First-principles data

Ag1 Co2 Hf1 in No. 123
functional: r2SCAN+rVV10
atomic volume: 14.0 A^3/atom

Cu2 Sr2 Zn1 in No. 71
functional: LDA
remark: doubtful: it includes the strain energy of another functional's geometry
formation energy: -0.01 eV atom⁻¹

FrCsAgScCl6 in F-43m
functional: r²SCAN
atomic volume: 29.0 A^3/atom

ordered Hf<sub>2</sub>In<sub>0.5</sub>Ga<sub>0.5</sub>C in No. 187
functional: HSE
formation energy: -0.84 eV atom⁻¹

Ta10 V1 Zr1 in No. 12
functional: GGA-PBEsol
ρ: 15.38 g/cm^3
mean nearest-neighbor separation: 2.814 Å
a: 9.277 Å
lattice constant b: 6.547 Å
cell length c: 7.340 Å
β (conventional cell): 109.0 °

Ge1 Rb2 Te4 Zn1 in No. 121
functional: rSCAN
formation energy: -0.70 eV atom⁻¹

ordered Ga<sub>0.625</sub>Al<sub>0.375</sub>P<sub>0.625</sub>As<sub>0.375</sub> in No. 156, constrained to the In<sub>5</sub>Al<sub>3</sub>P<sub>5</sub>As<sub>3</sub> lattice
functional: HSE
calculated minimum direct energy gap: 1.196 eV

Pd2Si3 in P63/mmc, +1.2% uniaxial strain along [0001]
functional: r2SCAN+rVV10
electronic DOS in a window of about ±0.2 eV centered on the Fermi energy: 0.259 states/eV per atom
energy difference ΔE with respect to the unstrained lattice: 1.231 meV/atom
σ (uniaxial, tension positive): 1.955 GPa

Au5Ag in Cmmm, +1% uniaxial strain along [010]
functional: r²SCAN
minimum optical phonon frequency ω<sub>min</sub> at the Γ point (imaginary modes negative): 56.68 cm-1

Al1 Ga1 N1 Sb1 in No. 9
functional: TM
formation energy: -0.26 eV atom⁻¹

Co4 Ga1 Ti1 in No. 216
functional: r²SCAN
remark: doubtful
electronic DOS in a window of about ±0.2 eV centered on the Fermi energy: 1.169 states/eV per atom
degree of spin polarisation around E<sub>F</sub>: -34.00 %
largest atomic spin magnetic moment: 1.783 μB

Ag1 Au1 C2 Ir2 Y4 in No. 139
functional: PET-OMat-S (machine-learned potential)
θ<sub>D</sub> from the mean sound velocity: 303.9 K

MgHgS2 in R-3m, +0.5% biaxial strain in the (0001) plane
functional: GGA-PBEsol
minimum optical phonon frequency ω<sub>min</sub> at the Γ point (imaginary modes negative): 83.00 cm-1
relative permittivity ε<sub>r</sub> (electronic contribution, averaged over directions): 5.985
long-wavelength refractive index n<sub>∞</sub> averaged over polarisation directions: 2.446
refractive index difference n<sub>e</sub> − n<sub>o</sub>: 0.900

YN in P63/mmc, +4.5% shear strain between [1-100] and [11-20]
functional: DD-r2SCANH
calculated E<sub>gap</sub>: 1.94 eV
experiment: unstrained YN (Fm-3m): band gap = 1.5 eV

Si1 Ta3 in No. 221
functional: HSEsol
calculated E<sub>gap</sub>: 0.00 eV
experiment: Si1 Ta3 (A15, Pm-3n): band gap = 0 eV (a metal, no gap)

Ag1 Al1 Mg2 O4 in No. 121
functional: GGA-PBEsol
stiffness matrix element C13: 108.8 GPa
stiffness matrix element C33: 134.6 GPa
stiffness matrix element C44: 57.61 GPa
VRH Poisson's ratio: 0.354
aggregate compressional wave velocity V<sub>P</sub>: 6.474 km/s
S-wave velocity of the polycrystalline material: 3.074 km/s